First-principles data

The etch step (*Si)(*SiH)2Si(OH) + H2O2(g) → (*SiH)2Si(OH)2 + *Si(OH) (H2O2 breaking the Si-Si back bond) on H-Si(110) surface with each top Si atom singly terminated (1.25 nm² surface cell) was studied in HSE06-D3(BJ)//r2SCAN+rVV10 (remark: its k-points omit Γ, so the gap may be too wide), where its calculated Eg of the thin slab before reaction, surface states included equals 2.50 eV, its vacuum-referenced highest occupied eigenvalue of the slab prior to the step equals -5.63 eV, its lowest unoccupied level of the slab relative to the vacuum level before reaction equals -3.12 eV, its calculated HOMO–LUMO gap of the thin slab after the step (including surface states, any gaseous product removed) equals 2.53 eV, its position of the slab's highest occupied electronic level after the step and loss of any gaseous product (vacuum level set to zero) equals -5.42 eV and its vacuum-aligned lowest unoccupied level of the product slab, free of gaseous products equals -2.88 eV.

the elementary step *CH2CHC → *CHCHC + *H on tetragonal-phase MoSi2(110) with mixed Mo/Si termination was studied in rev-vdW-DF2 (remark: this method missed its lab check), where its forward activation barrier from the adsorbed reactant equals 1.05 eV.

Within ωB97M-V/C-PCM//B3LYP-D4 with no outer waters, the aqueous equilibrium [Ru(H2O)6]³⁺ + SO4²⁻ ⇌ [Ru(SO4)(H2O)5]⁺ + H2O (ligand, in any protonation state: sulfate) (remark: the same calculation in ωB97M-V/SMD missed its lab check) is found to have a binding constant expressed as log10 K at 25 °C of 33.7.

The reaction Ru(tmm)(CO)3 → Ru(tmm)(CO)2* + CO* (Ru(tmm)(CO)3 = tricarbonyl(trimethylenemethane)ruthenium) at a full inhibitor layer of trimethoxy(propyl)silane (bound by Si(nPr)(OMe)3 → SiC6H15O3* + ½ H2; 1.9 per nm²) on bare ruthenium(0001) (lateral cell area 1.57 nm², under 10 Pa of gas) was studied in transition-state theory on r2SCAN+rVV10 (remark: not checked against measurements; from a constrained structure, not a true saddle; the inhibitors move aside, over an unknown barrier; the top may be a constrained point on the way into the layer; with estimated vibrations), where its log₁₀ of the net reaction rate per surface site (s⁻¹) at 150 °C, side reactions ignored equals -9.5, its log₁₀ of the net reaction rate per surface site (s⁻¹) at 250 °C, side reactions ignored equals -8.0 and its log₁₀ of the net reaction rate per surface site (s⁻¹) at 350 °C, side reactions ignored equals -7.0.

Within ωB97M-V/SMD//B3LYP-D4, the aqueous-phase reaction of H3PO4 with SiH(SiH3)2-SiH3 (Si cluster model) that breaks the Si-Si bond (adduct-free direct pathway, 1 M etchant, 3 added explicit waters) (remark: this method missed its lab check) is found to have a Gibbs energy of activation at 25 °C taken as the largest increase from the reactants or any preceding minimum of 146.4 kJ mol⁻¹, a decadic logarithm of the Eyring–Polanyi rate per bond in s⁻¹ at 25 °C with etchant at 1 mol dm⁻³ of -12.9 and a log10 k_Eyring (second order, per bond, k in L mol⁻¹ s⁻¹, dilute limit, 25 °C) of -12.9.

the gas-phase dissociative electron attachment e⁻ + RuMeF2 → RuF2⁻ + CH3 was studied in r2SCAN-D4//ωB97X-D3(BJ) (remark: not checked against measurements), where its thermodynamic threshold energy at 0 K equals 0.18 eV.

the gas-phase DEA pathway of RuI2(CO) with RuI2⁻ as the ionic fragment and CO as the neutral fragment was studied in PBE0-D3(BJ)//ωB97X-D3(BJ) (remark: not checked against measurements), where its thermodynamic threshold energy at 0 K equals -1.07 eV.

the 4-cation-layer free-standing (111) slab of cubic P-43m HfO2 (symmetry-restricted, without adsorbates) was studied in r2SCAN+rVV10 (remark: the same calculation in HSE06 missed its lab check; keeps its phase only while its symmetry is held; the k-mesh can miss a band edge), where its bulk-referenced ionization potential on the side with the higher vacuum level equals 7.73 eV and its ionization energy (IE) from the bulk VBM to the lower of the two faces' vacuum levels equals 7.68 eV.

Within r2SCAN meta-GGA, an O atom (bonded to 3 In and 1 Ga; 2.47 Å from the defect) at interstitial H (charge +1; as a hydroxyl; nearest metals Ga at 2.3 Å, Zn at 2.4 Å, Zn at 2.6 Å, In at 2.8 Å and In at 2.8 Å) in amorphous InGaZnO4 (a-InGaZnO4) (remark: such values missed their lab check; a learned potential made the glass; includes a lasting rearrangement of the glass) is found to have a C_Q(¹⁷O) of 2.25 MHz and an electric field gradient asymmetry parameter of 0.46.

An O atom (bonded to 2 In, 1 Ga and 1 Zn; to 2 In and 1 Ga without the defect; 3.46 Å from the defect) at an O vacancy holding one H (charge -1; as H on metal; the missing O was bonded to 2 In and 2 Zn; nearest metals In at 2.1 Å, Zn at 2.2 Å, Zn at 2.3 Å, In at 2.4 Å and In at 2.8 Å) in amorphous mixed oxide of indium, gallium and zinc in the atomic proportions 4:2:3 was studied in HSE06 on r2SCAN geometries (remark: such values missed their lab check; a learned potential made the glass; it may ionize in a larger cell; metals trap two of the electrons, and in HSE06 such forms are almost never as stable as charge +1), where its C_Q(¹⁷O) equals -2.61 MHz.

Interstitial boron in quartz (SiO2) [No. 154] (charge +3, C2 symmetry, local vibrational mode: the 4th highest of 4, in a phonon gap) was studied in r2SCAN meta-GGA (remark: may lie within the host's longitudinal optical band), where its polar angle θ of the displacement relative to c (defect B) equals 64 deg.

Within TASK on r2SCAN+rVV10 geometries, a shorted FeCAP made of (111)-oriented Pca21 Hf0.5Zr0.5O2 and Ru(0001) electrodes (6 cation planes thick, ordered alloy, hcp Ru strained to fit the film, abrupt single-domain model, polarization counted from cubic fluorite, with 1 O added for each outermost cation at its top interface, at the top electrode) (remark: the same calculation in r2SCAN+rVV10 missed its lab check; includes any change in the interface's bonding) is found to have a ferroelectric modulation of the electron barrier height (polarisation away from minus towards the electrode) of 0.03 eV.

A Zn atom (bonded to 4 O; 3.97 Å from the defect) at an O vacancy (charge 0; the missing O was bonded to 4 Zn; nearest metals Zn at 1.5 Å, Zn at 1.6 Å, Zn at 2.3 Å, Zn at 2.4 Å and Zn at 3.6 Å) in amorphous Ga-Zn oxide (Ga:Zn = 1:5) was studied in r2SCAN meta-GGA (remark: such values missed their lab check; a learned potential made the glass), where its ⁶⁷Zn NQCC (C_Q) equals 19.4 MHz and its electric field gradient asymmetry parameter equals 0.59.

Interstitial S in Ta [Im-3m] was studied in PBEsol + defect scattering theory, where its residual resistivity per atomic percent in the dilute limit equals 7.20 μΩ cm per at.%.

An antimony substitutional on titanium in C54 TiSi2 was studied in r2SCAN meta-GGA (remark: not checked against measurements), where its relaxation volume equals 12.7 Å^3, its rate of change of formation energy with (001) in-plane biaxial tensile strain equals -116 meV/% and its dE_f/dε (uniaxial stress ∥ [100], tensile ε > 0) equals -14 meV/%.

A C atom (in C14H17Ru; bonded to 3 H and C) of the adsorbed product of the step Ru(EtCp)2 → C14H17Ru* + H* (Ru(EtCp)2 dissociates at a C-H bond of an ethyl's CH3) on clean (111) surface of iridium (coverage 0.98 × 10¹⁴ cm⁻²) was studied in r2SCAN ΔSCF on r2SCAN+rVV10 geometries (remark: its lab check passed, but had no case like this; the product may have lower forms), where its C 1s binding energy (referenced to the Fermi level, calibrated to one measured line) equals 284.49 eV.